formula; symmetry; case; functional; remark; result
TaN (tantalum nitride); P-62m; interstitial He diffusion, least favorable direction for diffusion, contained in the (001) plane; PBEsol + harmonic transition-state theory on rescaled r2SCAN geometries and vibrations; "not checked against measurements; most of the impurity would be trapped at vacancies, so a measured diffusivity would be lower"; "log10 of the diffusivity in m²/s (100 °C) -42.4; log10 of the diffusivity in m²/s (400 °C) -26.3; log10 of the diffusivity in m²/s (800 °C) -18.9; activation energy of diffusion (Arrhenius slope at 400 °C) 2.67 eV; log10 of the diffusion prefactor D0 in m²/s (400 °C) -6.3"
ZnO (zinc oxide); -; Li–Na complex (Li_{i}–Na_{Zn}), charge state 0; DFT (r2SCAN); such values missed their lab check, which had only other elements; "initial-state Zn 2p binding-energy shift from the perfect crystal (mean over 4 atoms 2.8 Å from the defect's centre) 0.27 eV; initial-state Zn 2p binding-energy shift from the perfect crystal (one atom 3.7 Å from the defect's centre) 0.37 eV; initial-state Zn 2p binding-energy shift from the perfect crystal (one atom 4.2 Å from the defect's centre) -0.14 eV"
isolated Ti adatom at the B-type step (triangular microfacet) on Ru(0001); -; -; transition-state theory on r2SCAN+rVV10 with PBEsol's prefactor; "this method missed its lab check on barriers; the program warned about an electronic state; the slab's magnetism may be an artefact; the prefactor is assumed, and may be tenfold off"; "rate per path of descending the step by exchange (25 °C) 340 s⁻¹; rate per path of descending the step by exchange (100 °C) 35000 s⁻¹; rate per path of descending the step by exchange (250 °C) 7.1e+06 s⁻¹; rate per path of descending the step by exchange (400 °C) 1.4e+08 s⁻¹"
LiF(100); -; ligand transfer F* + WCl6 → Cl* + WFCl5, which hands Cl to a top Li atom (originally bonded to 5 F), 1.18 nm² cell; HSE06-D3(BJ)//r2SCAN+rVV10; not checked against measurements; "adsorption energy before reaction (negative if bound) -0.77 eV; reaction energy (from the separated reactants to the separated products) -0.03 eV; reaction energy (from the separated reactants to the adsorbed products, before desorption) -0.87 eV; desorption energy of the gaseous product 0.84 eV"
H-covered Si0.5Ge0.5(100) surface (2×1, 1 H on each dimer atom); -; "etch step (*Si)Ge(OH)3 + H2O(g) → *SiH + Ge(OH)4(g) (H2O breaking the last Ge-Si back bond; once the site has reacted with 2 H2O), at the germanium atom originally bound to oxygen at 1.78, 1.79 and 1.80 Å and to silicon at 2.39 Å, with the 2.39 Å bond being cleaved, 1.22 nm² slab model"; transition-state theory on HSE06-D3(BJ)//r2SCAN+rVV10; "r2SCAN+rVV10 missed its lab check on barriers; a lower path may exist; one random arrangement of the alloy"; "log10 of the rate of crossing the barrier in s⁻¹ (from the gas at 1 Torr, per free site, 25 °C) -24.3; log10 of the rate of crossing the barrier in s⁻¹ (from the gas at 1 Torr, per free site, 250 °C) -13.1; log10 of the rate of crossing the barrier in s⁻¹ (from the gas at 1 Torr, per free site, 600 °C) -7.1; log10 of the rate constant of crossing the barrier in s⁻¹ (from the adsorbed state, 25 °C) -20.7; log10 of the rate constant of crossing the barrier in s⁻¹ (from the adsorbed state, 250 °C) -6.8; log10 of the rate constant of crossing the barrier in s⁻¹ (from the adsorbed state, 600 °C) 0.5"
amorphous In-Ga-Zn oxide (In:Ga:Zn = 3:2:1); -; "O atom (neighbours Ga at 1.93 Å (which has 4 O), In at 2.04 Å (4 O), In at 2.22 Å (5 O), Zn at 2.23 Å (5 O); 2.28 Å from the defect) at an O vacancy holding one H (charge -1; as H on metal; the missing O was bonded to 1 In, 2 Ga and 1 Zn; nearest metals Ga at 1.8 Å, Ga at 2.2 Å, In at 2.5 Å, Ga at 3.0 Å and Zn at 3.2 Å)"; DFT (r2SCAN); "not checked against measurements; a learned potential made the glass; it may ionize in a larger cell; metals trap two of the electrons, and in HSE06 such forms are almost never as stable as charge +1; includes a lasting rearrangement of the glass; without the cell's charged background, about 0.2 eV higher per unit of positive charge; with the core hole its sign may differ"; "initial-state O 1s binding-energy shift (relative to its element's mean in the defect-free film) -0.21 eV; initial-state O 1s binding-energy shift (relative to the same atom without the defect) -0.75 eV"
Ta2AlC; P6_3/mmc; vanadium substituting for Al; optB86b-vdW on r2SCAN geometries; not checked against measurements; solution energy (against bulk V and bulk Al) 1.11 eV
nitrogen dangling bond with three Ga neighbours plus an added F atom, near the interface of SiO2 grown on the polar faces of Al0.25Ga0.75N; -; 1.1 Å into the Al0.25Ga0.75N from its (000-1) nitrogen-face interface with SiO2 (interface 2); TASK; "one site in one model; one charge is only metastable; a lower structure may be missing; the passivant also bonds to other atoms; a nearby site is lower; a lower state of another sort isn't counted; the same calculation in HSE06 missed its lab check"; transition level above valence band of Al0.25Ga0.75N (+1/0) -0.88 eV
reaction Ni(CH2CHCH2)(Cp)* + H* → Ni(CH2CHCH2)* + CpH* on Al/Ni-terminated NiAl(110) precovered with 10.7 H per nm²; -; in-plane cell area 0.94 nm²; RPBE//rev-vdW-DF2; "the layer rearranges into a higher form than its reference, and a lower one may exist; the path may rise further; only an estimate, as no saddle converged"; activation barrier from the separately adsorbed reactants 1.58 eV
Ge (germanium); -; P–Bi complex (P_{Ge}–Bi_{Ge}), ground-state structure at each charge state q; hybrid DFT (HSE06); the pair may not be bound; isotropic principal value of the elastic dipole (positive if it expands the crystal) (charge +2, Fermi level at the valence band top) 6.8 eV
bond cleavage in Si2H6* giving SiH3SiH2* + H* on Si-terminated C54-TiSi2(111) after preadsorption of 5.9 I atoms nm⁻²; -; in-plane cell area 1.36 nm²; harmonic transition-state theory on optB88-vdW//rev-vdW-DF2; "the same calculation in rev-vdW-DF2 missed its lab check on clean surfaces' barriers; the layer has a lower arrangement that the search missed; the surface itself rearranges; the layer rearranges into a higher form than its reference, and a lower one may exist; any barrier to entering the layer is left out"; log10 of the reaction probability per collision from the gas (300 °C, if the layer doesn't block it) -5.7
a free-standing (001) film of 6 cation layers cut from monoclinic (P21/c) Hf0.5Zr0.5O2; -; Hf and Zr in alternate planes, with 2 HF taken up on each face per 27 Å² cell; HSE06 on r2SCAN+rVV10 geometries; "not checked against measurements; sensitive to the arrangement of H"; "magnitude of the difference between its faces' vacuum levels 0.48 eV; change in ionisation energy from the bare film (from the bulk band edge, mean of both faces) 0.07 eV"
near-interfacial V_Ge center in a HfO2-on-Ge(001) stack; -; 7.5 Å inside the Ge from Ge/HfO2 interface 1 (top (001) face of Ge), site with 4 bonds to Ge; hybrid DFT (HSE06); one site in one model; "net spin moment (charge state 0) 0.00 μB; shortest distance across the vacancy, Ge-Ge (charge state 0) 3.13 Å"
c-boron nitride; -; vanadium substituting for B, charge -1, spin 3/2, about C3v symmetry, nucleus: N with 3 B at 1.50 Å and 1 V at 1.85 Å, 1.85 Å from the atom with the most spin; r2SCAN on HSE06 geometries; -; "quadrupole coupling eQVzz/h of ¹⁴N -3.30 MHz; net spin on the atom (in its Voronoi cell) 0.049 electrons"
a bilayer of ZrSSe (S-Zr-Se from the bottom) on ZrSe2 sliding from AbC AcB to AbC BaC stacking; -; sites lettered from the bottom, anions in capitals, strained to a common lattice; optB86b-vdW; "not checked against measurements; sensitive to the choice of valence shells"; "interlayer binding energy (in AbC BaC stacking) 20.97 meV/Å²; sliding barrier (out of AbC BaC stacking) 12.48 meV per unit cell; sliding barrier per area (out of AbC BaC stacking) 1.033 meV/Å²; sliding barrier (out of AbC AcB stacking) 11.91 meV per unit cell; peak interlayer shear stress (out of AbC BaC stacking) 236 MPa"
non-crystalline In–Ga–Zn oxide with [In]:[Ga]:[Zn] = 1:3:6; -; "Zn atom (bonded to 4 O; 3.87 Å from the defect) at an O vacancy (charge +2; the missing O was bonded to 1 Ga and 3 Zn; nearest metals Zn at 2.3 Å, Zn at 2.5 Å, Zn at 2.6 Å, Ga at 2.8 Å and Zn at 3.2 Å)"; DFT (r2SCAN); "not checked against measurements; a learned potential made the glass; includes a lasting rearrangement of the glass; without the cell's charged background, about 0.2 eV higher per unit of positive charge; with the core hole its sign may differ"; "initial-state Zn 1s binding-energy shift (relative to its element's mean in the defect-free film) 0.41 eV; initial-state Zn 1s binding-energy shift (relative to the same atom without the defect) 0.11 eV"
amorphous gallium-zinc oxide (2:1 Ga:Zn); -; "O atom (bonded to 2 Ga and 1 Zn; 2.76 Å from the defect) (the higher in shift of 2 such) at an O vacancy holding one H (charge -1; as H on metal; the missing O was bonded to 2 Ga and 1 Zn; nearest metals Zn at 1.8 Å, Ga at 1.8 Å, Ga at 2.4 Å, Ga at 3.0 Å and Ga at 3.2 Å)"; DFT (r2SCAN); "not checked against measurements; a learned potential made the glass; it may ionize in a larger cell; metals trap two of the electrons; without the cell's charged background, about 0.2 eV higher per unit of positive charge; with the core hole its sign may differ"; "initial-state O 1s binding-energy shift (relative to its element's mean in the defect-free film) 0.45 eV; initial-state O 1s binding-energy shift (relative to the same atom without the defect) -0.13 eV"
aminated monoclinic HfO2(001), with 3.8 bridging NH2 and 3.8 bridging OH per nm²; -; reaction N-H* + SiH3(NiPr2) → N-SiH3* + HNiPr2 (first ligand exchange), in-plane supercell area of 1.06 nm²; transition-state theory on rev-vdW-DF2//r2SCAN+rVV10; "r2SCAN+rVV10 missed its lab check on barriers; the products lie above the transition state"; "log10 of the rate constant of crossing the barrier in s⁻¹ (from the adsorbed state, 100 °C) -0.5; log10 of the rate constant of crossing the barrier in s⁻¹ (from the adsorbed state, 200 °C) 2.1; log10 of the rate constant of crossing the barrier in s⁻¹ (from the adsorbed state, 300 °C) 3.8; log10 of the rate constant of crossing the barrier in s⁻¹ (from the adsorbed state, 400 °C) 5.0"
α-cristobalite SiO2(101) with 4.9 single silanols per nm²; -; "reaction O-Si(OEt)3* + H2O2 → O-Si(OEt)2(OOH)* + EtOH (co-reactant's ligand exchange; following O-H* + Si(OEt)4 → O-Si(OEt)3* + EtOH; the grafted Si is bonded to one O of the surface), 1.63 nm² cell"; HSE06-D3(BJ)//r2SCAN+rVV10 with a CCSD(T) cluster correction; not checked against measurements; "adsorption energy before reaction (negative if bound) -0.63 eV; reaction energy (from the separated reactants to the separated products) 0.47 eV; reaction energy (from the separated reactants to the adsorbed products, before desorption) -0.36 eV; desorption energy of the gaseous product 0.82 eV"
HfN; Fm-3m; in tension along [111], other stresses relaxed; DFT (r2SCAN); -; "transverse strain (perpendicular to the load and to [1-10], at 15% tensile strain) -3.3 %; transverse strain (perpendicular to the load and to [1-10], at 17.5% tensile strain) -3.6 %"
monoclinic zirconia; -; Ag substituting for Zr (Ag_{Zr}), charge -2, spin 1/2, about C1 symmetry, nucleus: Zr with 7 O at 1.99 to 2.28 Å, 3.71 Å from the atom with the most spin; DD-PBE0 on HSE06 geometries; -; net spin on the atom (in its Voronoi cell) 0.005 electrons
Mo3Si (trimolybdenum silicide); Pm-3n; Cr3Si-type phase, under pure shear stress on (001) along [010]; DFT (r2SCAN); -; "volume change (at 21% shear strain) 1.8 %; volume change (at 24.5% shear strain) 2.4 %; volume change (at 28% shear strain) 3.2 %"
non-crystalline In–Ga–Zn oxide with [In]:[Ga]:[Zn] = 3:1:1; -; "O atom (of a hydroxyl; neighbours In at 2.10 Å (which has 6 O), In at 2.11 Å (5 O), In at 2.25 Å (6 O); H at 0.991 Å; 0.99 Å from the defect) at interstitial H (charge +1; as a hydroxyl; nearest metals In at 2.3 Å, In at 2.6 Å, In at 2.7 Å, In at 2.9 Å and In at 3.3 Å)"; LAK ΔSCF on r2SCAN geometries; "a learned potential made the glass; includes a lasting rearrangement of the glass; without the cell's charged background, about 0.2 eV higher per unit of positive charge"; core-level O 1s binding-energy shift (relative to its element's mean in the defect-free film) 1.42 eV
clean GaN(0001) 2x2, Ga adatom model; -; "reaction Al(CH3)3(g) → Al(CH3)2* + CH3* (dissociative adsorption; Al(CH3)2 goes to the Ga rest atom and CH3 to the Ga adatom) at an adatom and the nearest rest atom (bare Ga and bare Ga), A = 1.05 nm² per surface cell"; RPBE//r2SCAN+rVV10; "r2SCAN+rVV10 missed its lab check on barriers; a higher saddle may lie on the way; the saddle covers only a later part of the step; the saddle covers only part of the step"; reverse barrier 0.26 eV
Si on Hf's site near the interface of monoclinic HfO2(001) on amorphous SiO2; -; site bonded to 7 O atoms, 5.8 Å on the monoclinic HfO2 side of interface 1; HISS; "one site in one model; includes a wider rearrangement of the stack; involves a charge at which the stack's own anions bond to each other; its depth differs with its charge; the same calculation in HSE06 missed its lab check"; effective correlation energy U (charge +1) -0.55 eV
amorphous InGaZnO4 with 6.9 OH groups/nm²; -; "C atom (in C12H33HfN4; bonded to 3 H and N; one of 4 alike) of reacted Hf(NEtMe)4 (turned into C12H33HfN4 (with H from the slab, on Ga and O)), coverage 0.43 × 10¹⁴ cm⁻²"; r2SCAN ΔSCF on r2SCAN+rVV10 geometries; "its lab check passed, but had no case like this; one small patch, and a learned potential made the glass; the surface is metastable, as it has a lower form; other products may be lower"; core-level C 1s binding energy (from the vacuum level of the adsorbate-free surface, calibrated to one measured line) 290.07 eV
4H-silicon carbide; P6_3mc; Pd substituting for Si (Pd_{Si}), 4H polytype, charge +1, spin 1/2, on the hexagonal site of Si, about C3v symmetry, nucleus: Si with 4 C at 1.86 to 1.88 Å, 1.86 Å from the atom with the most spin, mean of 3 alike; r2SCAN on HSE06 geometries; -; net spin on the atom (in its Voronoi cell) 0.007 electrons
bixbyite yttrium oxide; -; H–Al complex (H_{i}–Al_{Y}), charge +2, spin 1/2, on the Y site with 6 O at a mean 2.28 Å, about C1 symmetry, nucleus: Al with 4 O at 1.80 to 1.82 Å, part of the defect, 3.09 Å from the atom with the most spin; hybrid DFT (HSE06); the sign means little, as η is near 1; "quadrupole coupling eQVzz/h of ²⁷Al 5.91 MHz; field-gradient asymmetry η 0.93"
reaction 3 Al(CH3CH(CH2)CH3)3(g) + 2 NiCp(NO)(g) → Ni2Al3(s) + 2 CpH(g) + 9 CH3C(CH2)CH3(g) + 7/2 H2(g) + 2 NO(g); -; -; optB88-vdW//rev-vdW-DF2; this method missed its lab check, putting depositions too far uphill; "electronic reaction energy 5.34 eV; reaction free energy with each gas at 1 bar (200 °C) -4.10 eV; reaction free energy with each gas at 1 bar (300 °C) -5.81 eV; reaction free energy with each gas at 1 bar (400 °C) -7.51 eV"
TaAl3 (tantalum trialuminide); I4/mmm; D0_22, constant P = 4 GPa, tension ∥ [001], other stress components relaxed, stress and strain relative to the hydrostatically compressed cell; DFT (r2SCAN); past the first instability in r2SCAN; true tensile stress (at 32.5% tensile strain) 36.3 GPa
borosilicate glass with four B to 15 Si (modelled as Si30B8O72); -; reaction Si-O + H2 → Si-H + H-O of one molecule with one Si-O bond, at one 1.63 Å bond picked for a low transition state and for a low product, with the attacked Si bonded to 4 O, and the leaving O to 1 B and 1 Si at an angle of 137° to the bond; rev-vdW-DF2 on r2SCAN+rVV10 geometries; "barely checked against measurements; the glass is a bond-switching model; probably about 0.2 eV too low, to judge by coupled cluster on molecules"; "transition-state energy (relative to the free gas and the empty glass) 2.10 eV; activation barrier (from the molecule's lowest state beside the bond) 1.99 eV"
the aqueous cleavage of the Si-Si bond of SiH(OH)2-SiH3 (a cluster model of silicon) by NH2O⁻; -; 3 further explicit waters, etchant at 1 mol/L, associative path; ωB97M-V/SMD//B3LYP-D4; this method missed its lab check; "Gibbs energy of the reactant complex relative to the separated reactants (25 °C) -26.5 kJ/mol; Gibbs energy of the first transition state relative to the separated reactants (Si-O forms, 25 °C) 5.5 kJ/mol; Gibbs energy of the first intermediate relative to the separated reactants (adduct, 25 °C) -8.9 kJ/mol; Gibbs energy of the second transition state relative to the separated reactants (Si-Si breaks, 25 °C) 2.0 kJ/mol; Gibbs energy of the second intermediate relative to the separated reactants (with the bond broken and a new group on the center, 25 °C) -20.9 kJ/mol; Gibbs energy of the third transition state relative to the separated reactants (H transfer, 25 °C) -20.0 kJ/mol"